Within r²SCAN+rVV10, the reaction [I]* + Hf(NMe2)4 → NMe2* + [I]Hf(NMe2)3 (Hf(NMe2)4 = tetrakis(dimethylamido)hafnium) at a full inhibitor layer of iodoethane (bound by EtI → C2H5* + I*; 2.7 per nm²), less one molecule per cell, on clean (111) surface of copper (in-plane cell area 1.48 nm²) is found to have a Bader charge of the reacting Cu atom at the transition state of 0.22 e, a Bader charge of the reacting I atom at the transition state of -0.52 e, a Bader charge of the reacting Hf atom at the transition state of 2.31 e and a Bader charge of the reacting N atom at the transition state of -1.09 e.